First-principles data

magnesium monosulfide (Pmmn, No. 59), bismuth substitutional on magnesium (site 2 of 2), 1 in 24
functional: rev-vdW-DF2
remark: doubtful
calculated maximum gap around the Fermi energy: 1.314 eV